- Y2MgRh2 (P4/mbm, no. 127): r²SCAN K_0 93 GPa
- ordered Sb2Se1.5S1.5 (Pmc21, no. 26): r2SCAN+rVV10 K_0 30 GPa